First-principles data

Within r2SCAN, InTa₂Se₂S₂ [Imm2] is found to have a density of states N(E) averaged over approximately EF ± 0.2 eV of 0.356 states/eV per atom. trigonal barium disilicide [P3̄m1] was studied in PBEsol, where its density of states N(E) averaged over approximately EF ± 0.2 eV equals 0.379 states/eV per atom and its ⟨vF⟩ equals 5.820 10⁵ m/s. ScZr2Zn3 [P4/mmm] was studied in PET-MAD-S 1.6 (machine-learned potential), where its modulus of rigidity (Hill average) equals 26.59 GPa, its VRH-averaged elastic modulus E equals 72.79 GPa, its elastic tensor component C11 equals 111.3 GPa, its elastic tensor component C12 equals 78.83 GPa, its elastic tensor component C13 equals 86.85 GPa and its elastic tensor component C33 equals 103.6 GPa. Within HISS, a (100)-oriented AlMn₂Si surface [I4/mmm] (film 3.7 angstroms in thickness) is found to have a largest atomic spin magnetic moment of 4.094 Bohr magnetons. Within r2SCAN+D3(BJ)-ATM, a (101̄0)-oriented Zn₂Sc₂O₅ surface [P3̄m1] (film 8.3 angstroms in thickness) is found to have a conduction band minimum below the vacuum level of 3.69 eV. a (010)-oriented Cu₄NiCo surface [Cm] (film 6.1 angstroms in thickness) was studied in r2SCAN, where its density of states N(E) averaged over approximately EF ± 0.2 eV equals 0.485 states/eV per atom, its spin polarisation of the electronic states near the Fermi level equals -36.16 % and its largest atomic spin magnetic moment equals 2.090 Bohr magnetons. Within SOGGA11, zirconium at the hafnium position in HfBa₂Se₄ [P2₁/m] (1 in every 4 substituted) (remark: doubtful: it includes the strain energy of another functional's geometry) is found to have a substitutional energy of 0.00 eV. Antimony at the selenium position in ordered CdSe₀.₅Te₀.₅ [Pmc2₁] (1 in every 8 substituted) was studied in r2SCAN, where its cell parameter a equals 4.526 angstrom, its length of lattice vector b equals 7.701 angstrom, its unit-cell edge length c equals 7.413 angstrom, its mean dopant-site bond length (CN = 4) equals 2.796 angstrom and its volume change per atom equals 1.105 %. Within r2SCAN, Zr₂ScBa₃O₉ [P3̄m1] is found to have a cell parameter a of 5.938 angstrom and a unit-cell edge length c of 7.279 angstrom. Cd₂BeSeTe₂ [Imm2] was studied in PBEsol, where its cell volume per atom equals 27.8 Å³ per atom. Within vdW-DF2, a (110)-oriented Pd₃Ti₅ surface [P4/mmm] (film 8.2 angstroms in thickness) is found to have a theoretical band gap Eg of 0.00 eV. Within HSEsol+SOC, a 2D sheet of SnGeO₃ [P2₁/c] (1 monolayer) is found to have a me* of 0.65 m₀. The (100) surface of VCoPtPd [I-4m2] (7.5 Å film) was studied in PBEsol+DMFT, where its largest paramagnetic-state d-shell local moment at long times equals 1.186 Bohr magnetons, its instantaneous d-shell moment (maximum over sites) equals 2.268 Bohr magnetons and its quasiparticle mass enhancement equals 1.945. Within SCAN+rVV10, arsenic at the germanium position in Sr₃GeO [Imma] (1 in every 8 substituted) (remark: doubtful) is found to have a net spin magnetisation per cell of 0.500 Bohr magnetons and a largest atomic spin magnetic moment of 0.023 Bohr magnetons. a (100)-oriented silicon surface [P2₁/m] (14.2 Å slab, dangling bonds saturated with H) was studied in HISS, where its ionization potential equals 5.61 eV. Within HSE06, NiRb₂S₂ [Immm] is found to have a ΔEf of -1.00 eV atom⁻¹. a (112̄0)-oriented Ga₃BN₃P surface [P3m1] (film 6.4 angstroms in thickness) was studied in WC, where its conduction band minimum below the vacuum level equals 3.89 eV. Within PBEsol, Ti2Zn5Si [Pbam] is found to have a density of states N(E) averaged over approximately EF ± 0.4 eV of 0.384 states/eV per atom, a modulus of rigidity (Hill average) of 79.36 GPa, a VRH-averaged elastic modulus E of 196.0 GPa, a Poisson's ratio νH in the Hill approximation of 0.235, a vL (polycrystal) of 5.859 km s⁻¹ and a polycrystalline shear wave velocity of 3.448 km s⁻¹. A neutral native antimony interstitial in half-Heusler CuMgSb (cell size N_atoms = 24) was studied in LDA (remark: doubtful: a label or description may not fit the structure that was computed), where its density of states N(E) averaged over approximately EF ± 0.4 eV equals 0.248 states/eV per atom. Phosphorus at the selenium position (site 5 of 5) in ordered HfS₀.₅Se₁.₂₅Te₀.₂₅ [Pm] (1 in every 10 substituted) was studied in rVV10, where its theoretical HOMO-LUMO gap equals 0.000 eV. Within SCAN+rVV10, a (110) thin film of AlMg₂Ca₃ (approximately 11 Å thick) is found to have a density of states N(E) averaged over approximately EF ± 0.2 eV of 0.774 states/eV per atom. Within r2SCAN, a (100) thin film of CoMnBaP₂ (approximately 8 Å thick) (remark: doubtful) is found to have a work function of 3.47 eV. Within PBEsol, a neutral Pb interstitial in PbRuTeO6 [P312] (27-atom cell) is found to have a net spin magnetisation per cell of 4 Bohr magnetons and a largest atomic spin magnetic moment of 1.011 Bohr magnetons. A neutral Mg vacancy (site 2 of 2) in Mg4Ta3TiN8 [R-3m] (32-atom cell) was studied in MS1, where its density of states N(E) averaged over approximately EF ± 0.4 eV equals 0.244 states/eV per atom.